Simulation summary

Crystal & Space group & Functional & Remark & Calculated band-gap energy [eV] \\
\hline
Ag$_{2}$O$_{3}$ & Fdd2, orthorhombic & optB88-vdW & doubtful: it relaxed to a cell whose proportions differ from the given one's by over 8% & 0.35 \\